crystal; symmetry; case; theory; remark; result
In5Ga2AlN8; P3m1; C substituting for N (site 2 of 8), 1 in 24; r²SCAN; -; substitution energy E_sub 3.2 eV
tetragonal LaMg₆Sc; P4/mmm; point defect Sc_La[0], 32-atom supercell; HSE06; -; mean density of states in a window of roughly ±0.4 eV centred on E_F 0.441 states/eV per atom
Sr2SnO4; Cmce; V substituting for Sn, 1 in 4; PBEsol; -; "net magnetic moment of the simulation cell (spin only) 1 Bohr magnetons; maximum spin magnetic moment on a single atom 0.800 Bohr magnetons"
tetragonal In₅PdZr; P4/mmm; point defect Inᵢ[0], 28-atom supercell; r²SCAN; -; mean density of states in a window of roughly ±0.4 eV centred on E_F 0.468 states/eV per atom
monoclinic CoGe₂La₂; C2/m; point defect V_La[0] (8-fold site), 30-atom supercell, elemental reference states; PBEsol; -; formation energy 3.1 eV
monoclinic AsBi₃Se₂; C2/c; -; PET-OMat-S (machine-learned potential); doubtful: it relaxed to a cell whose proportions differ from the given one's by over 8%; bulk elastic modulus 48 GPa
tetragonal AgIn₄Ni; P4/mmm; point defect V_Ag[0], 24-atom supercell, elemental reference states; HSE06; doubtful: it includes the strain energy of another functional's geometry; formation energy 0.5 eV
monoclinic C₇Hf₄NbTa₂; C2/m; -; PBEsol; -; volume 12 Å3/atom